Task: estimate the r2SCAN+rVV10 result for α-Cl$_4$Th.
Answer: volumetric mass density 4.70 g/cm3, energy relative to competing phases -365 meV/atom and energy of cohesion 4.91 eV/atom
When it is measured, the density is 4.64 g/cm³ (tetragonal). When Cl4Th (I41/amd) is measured, the cohesive energy is 4.75 eV per atom (heats of formation).

Task: estimate the DFT-PBE result for orthorhombic BPd$_3$ (Pnma, orthorhombic).
Answer: volumetric mass density 10.56 g/cm3, energy relative to competing phases -13 meV/atom, energy of cohesion 4.61 eV/atom and density of states at the Fermi energy 0.38 per eV per atom
Experiment gives it a density of 10.925 g/cm³ (X-ray).

Task: estimate the r2SCAN+U+rVV10 result for wurtzite CoO (P63mc).
Answer: E$_f$ -1.19 eV/atom
As measured, CoO (Fm-3m) has a formation enthalpy of -237.9 kJ/mol.

Task: estimate the r2SCAN+U result for monoclinic Br$_5$F$_2$Fe$_3$ (P2/m, monoclinic).
Answer: volumetric mass density 4.01 g/cm3 and energy relative to competing phases 31 meV/atom

Task: estimate the r2SCAN+rVV10 result for Cs6AuSbTe (P-6).
Answer: V/N 49.7 Å³/atom

Task: estimate the DFT-r2SCAN result for Mn8Ni3Zn5 (Pm-3m).
Answer: volumetric mass density 7.28 g/cm3, energy relative to competing phases 13 meV/atom, energy of cohesion 3.11 eV/atom and density of states at the Fermi energy 0.38 per eV per atom

Q: What does r2SCAN+rVV10 give for tetragonal AsF$_5$ (I4, tetragonal)?
A: The shear modulus G is 11 GPa and the elastic modulus (E) is 27 GPa.

Task: estimate the HSE06, on r2SCAN+rVV10's cells result for K4WO4Te (Pm).
Answer: dE_g/dP (HSE06) 192.8 meV per GPa

Q: What does DFT-PBEsol give for EuSe2 (Fddd)?
A: The energy to promote an f electron to empty band states (Hubbard-I limit) is 1.2 eV.

Task: estimate the optB86b-vdW result for hexagonal CsPSn (P6$_3$mc, hexagonal).
Answer: total magnetic moment per atom 0.00 μ_B/atom

Task: estimate the r2SCAN+U+V (U and V by linear response) result for alpha-Cl$_3$Mo (element: Mo).
Answer: r2SCAN+U+V max. site moment 2.16 Bohr magnetons

Task: estimate the DFT-PBE result for Cs3CoCl5 (I4/mcm).
Answer: total magnetic moment per atom 0.33 μ_B/atom

Task: estimate the DFT-r2SCAN result for cubic Mg$_5$Sb$_2$Te$_2$ (F$\bar{4}$3m, cubic).
Answer: total magnetic moment per atom 0.00 μ_B/atom

Q: What does DD-r2SCANH with spin-orbit coupling give for rhombohedral F$_6$Hg$_2$Sn (R$\bar{3}$, rhombohedral)?
A: The calculated band gap is 5.16 eV.

Q: What does DFT-r2SCAN give for tetragonal PtRuV (I4$_1$/amd, tetragonal)?
A: The volumetric mass density is 13.76 g/cm3, the energy of cohesion is 6.00 eV/atom and the density of states at the Fermi energy is 0.57 per eV per atom.

Q: What does DFT-r2SCAN give for hexagonal InPt (P6/mmm, hexagonal)?
A: The shear modulus G is 62.9 GPa and the elastic modulus (E) is 164 GPa.